First-principles data

According to r²SCAN, the (001) facet of SrZnGa2 (Cmcm) (10.1 Å film) has a surface formation energy of 0.95 J m-2.
At the AM05 level, LaZnAsN (R3m) shows a DOS within ~0.2 eV of EF of 0.838 states/eV per atom and a mean carrier speed at the Fermi energy of 2.605 10⁵ m/s.
At the PET-OMat-S (machine-learned potential) level, Pd2Ni3GeSi3 (Amm2) shows a lowest optical-branch frequency at the BZ center (negative for an imaginary mode) of 89.57 1/cm.
At the r²SCAN level, Ti2NbC (C2/m) shows a shortest interatomic distance of 2.083 Å.